First-principles data

crystal & symmetry & system & functional & remark & result \\
\hline
InGaZnO4 in the amorphous state & - & O atom (bonded to 2 Ga and 2 Zn; 2.69 Å from the defect) at interstitial H (charge -1; as H on metal; nearest metals Ga at 1.6 Å, In at 2.5 Å, In at 2.8 Å, In at 3.1 Å and Ga at 3.2 Å) & r²SCAN & such values missed their lab check; a learned potential made the glass; usually not the lowest form at this charge & oxygen-17 quadrupolar coupling C_Q 4.00 MHz; electric field gradient asymmetry parameter 0.47 \\
amorphous SiO2 with a methylated surface, used as a model of SiOCH, having 2.8 Si-CH3 and 1.4 OH per square nanometer & - & inhibitor layer of benzoic acid (bound by PhCOOH + OH* → C7H5O2* + H2O), 1.45 nm² cell & HSE06-D3(BJ)//r²SCAN+rVV10 & r2SCAN+rVV10 missed its lab check on layers' densities and losses; another form might fill its gaps; one patch of a glass that a learned potential made; the slab may have a lower form; this layer may not form & reaction energy per additional molecule on increasing the coverage from 0 to 0.7 nm⁻² -0.14 eV; reaction energy per additional molecule on increasing the coverage from 0.7 to 1.4 nm⁻² 0.91 eV \\
fragmentation of adsorbed SiClOH into OH and SiCl adspecies on Si-terminated t-MoSi2(112) & - & - & r²SCAN+rVV10//rev-vdW-DF2 & the same calculation in rev-vdW-DF2 missed its lab check; the surface itself rearranges & activation energy from the adsorbed reactant 0.49 eV \\
SiHMe3 adsorbed on fluorinated α-Al2O3(0001), with 15.3 bridging F per nm² & - & coverage 0.73 per nm², intact & r²SCAN+rVV10 & - & Bader charge on the adsorbate (net, positive for electron loss) 0.03 e; adsorption-induced vacuum level shift -0.12 eV \\
(CH3)3CN* → CH3C(CH2)(CH3)N* + H* on W(110) & - & - & RPBE//rev-vdW-DF2 & not checked against measurements & reaction energy with each species adsorbed separately -0.12 eV \\
a-InZnO (In:Zn = 1:1) & - & O atom (bonded to 3 In and 1 Zn; 3.65 Å from the defect) at interstitial H (charge -1; as a hydroxyl; nearest metals Zn at 2.3 Å, In at 2.5 Å, In at 2.6 Å, In at 2.8 Å and In at 2.8 Å) & HSE06 on r²SCAN geometries & such values missed their lab check; a learned potential made the glass; metals trap two of the electrons, and in HSE06 such forms are almost never as stable as charge +1; includes a lasting rearrangement of the glass & oxygen-17 quadrupolar coupling C_Q -1.04 MHz \\
gaseous AlMe & - & name: methylaluminium & r²SCAN-D4//ωB97X-D3(BJ) & this method's mean absolute error is over its lab check's limit & vertical IP 7.59 eV \\
bare (0001)-oriented ruthenium surface & - & adsorbed product of the step Hf(NMe2)4 → Hf(NMe2)3* + NMe2*, coverage 0.99 per nm² & r²SCAN on r²SCAN+rVV10 geometries & the product may have lower forms & Φ_(surface+adsorbate) 3.16 eV \\
clean Si(001)-2×1 & - & reaction Si2H6(g) → Si2H5* + H* (dissociative adsorption) at neighbouring atoms of two dimers in one row (bare Ge and bare Ge), 2.36 nm² cell & transition-state theory on HSE06-D3(BJ)//r²SCAN+rVV10 & r2SCAN+rVV10 missed its lab check on barriers; a state with two lone dangling bonds may have a lower, spin-polarized form & lg(r/s⁻¹) per free surface site, gas → TS, 1 Torr, 400 °C 2.6; lg(r/s⁻¹) per free surface site, gas → TS, 1 Torr, 600 °C 2.4; lg(r/s⁻¹) per free surface site, gas → TS, 1 Torr, 800 °C 2.3; lg(r/s⁻¹) per free surface site, gas → TS, 1 Torr, 1000 °C 2.3; log10(k/s⁻¹) from the adsorbed state at 400 °C 7.6; log10(k/s⁻¹) from the adsorbed state at 600 °C 8.6 \\
Cr + Xe system (two neutral atoms in free space) & - & lowest electronic state found, classical scattering by the repulsive part of the potential, Xe striking Cr at rest, by laboratory energy & scalar-relativistic r²SCAN & not checked against measurements & Sn at 353 eV 684 eV Å²; Sn at 1058 eV 1250 eV Å²; Sn at 3525 eV 2150 eV Å²; Sn at 10575 eV 3360 eV Å² \\
MgO & Fm-3m & interstitial K, with the pure elements as reservoirs & r²SCAN with HSE06 band edges & a lower state may be missing; not checked against measurements & formation energy with the Fermi level at midgap 9.70 eV; most stable charge state with the Fermi level at midgap 1 e \\
diamond cubic Si & - & platinum–sulfur complex (PtSi–SSi), charge +2 & r²SCAN & such values missed their lab check; one k-point can split like atoms by about 0.3 eV; the frozen core may make Si's shifts 10 to 20% too large & initial-state chemical shift of the Si 2p binding energy with respect to the defect-free host, averaged over 3 atoms located 2.9 Å from the center of the defect 1.44 eV; initial-state chemical shift of the Si 2p binding energy with respect to the defect-free host, averaged over 3 atoms located 3.1 Å from the center of the defect 0.84 eV; initial-state chemical shift of the Si 2p binding energy with respect to the defect-free host, averaged over 2 atoms located 3.9 Å from the center of the defect 0.61 eV; initial-state chemical shift of the Si 2p binding energy with respect to the defect-free host, averaged over 5 atoms located 4.0 Å from the center of the defect 0.57 eV; initial-state chemical shift of the Si 2p binding energy with respect to the defect-free host, averaged over 3 atoms located 4.7 Å from the center of the defect 0.48 eV \\
beta-Si3N4 & - & substitutional sulfur on the nitrogen site (SN), on the N site with 3 Si neighbours at a mean 1.74 Å, net spin 0 μB at charge -1 and 1 μB at charge -2, in a metastable form at charge -1 & DD-r²SCAN + one-dimensional multiphonon theory with HSE06 coupling & it has rearranged away from the named sites; one charge is never the lowest (negative U); from an extrapolated curve; such values missed their lab check badly, and real capture can be far faster & electron capture cross section by direct multiphonon emission at 300 K for the defect in charge state -1 1.5e-18 cm² \\
clean m-HfO2(-111) & - & F atom (in C4F5; bonded to C; F-C 1.30 Å; one of 2 alike) of reacted hexafluorobutadiene (split into C4F5 (on Hf and O) and F (on Hf)), coverage 0.76 per nm² & r²SCAN+rVV10 & other products may be lower & vertical offset Δz from the highest non-H atom of the pre-adsorption surface 3.9 Å \\
Ru interstitial in a-Hf2Si2O5N2 & - & charge +3, Fermi level at mid-gap, mean over cells' lowest sites & r²SCAN+rVV10 on r²SCAN geometries & not checked against measurements; a learned potential made the glass & formation energy in the Ru-rich limit (bulk Ru reference) 4.02 eV; E_sol vs. isolated Ru atom -2.65 eV \\
amorphous Ga-Zn oxide (Ga:Zn = 5:1) & - & Ga atom (bonded to 4 O at 1.85 to 1.87 Å) (the lower in coupling of 2 such), defect-free, quenched sample 2 & HSE06 on r²SCAN geometries & such values missed their lab check; a learned potential made the glass & ⁷¹Ga quadrupole coupling C_Q (eQV_zz/h) 14.6 MHz \\